Computed values

At the PBEsol level, Co3RuMoTi (R3m) shows an average DOS within approximately ±0.2 eV of the Fermi level of 1.575 states/eV per atom.